Simulation summary

Mn adatom on freestanding perfect graphene, biaxially stretched by 6% by RPBE on r2SCAN+rVV10 geometries (remark: not checked against measurements; assumes that the spin changes freely) → activation energy for penetration of the sheet from the site where it lands 3.04 eV
individual W atom on a free-standing 1H-MoS2 monolayer in which O occupies one S site of the upper S plane by r2SCAN+rVV10 (remark: not checked against measurements; the atom pulls one of the sheet's from its place; a trap on the path costs more to leave; assumes that the spin changes freely) → crossing barrier from the upper face to the lower face, with the landed adatom as initial state 1.78 eV, penetration barrier from below, relative to the landing site 3.65 eV